| compound | system | method | result |
|---|---|---|---|
| aqueous species RuF₃(H₂O)₃⁻ | octahedral, singlet | ωB97M-V/SMD//B3LYP-D4 with no outer waters | smallest Ru–F Wiberg bond index (WBI) 0.32; maximum Ru–F bond order (Wiberg) 0.33; smallest WBI between Ru and a coordinated water molecule 0.24; highest WBI among the Ru–H2O bonds 0.25 |
| neutral complex [RuOF₄(H₂O)] in water | octahedral, triplet | ωB97M-V/SMD//B3LYP-D4 with no outer waters | smallest Ru–F Wiberg bond index (WBI) 0.56; maximum Ru–F bond order (Wiberg) 0.62; Wiberg index of the ruthenium–oxo bond 1.82; Wiberg bond index (WBI) of the Ru–water bond 0.20 |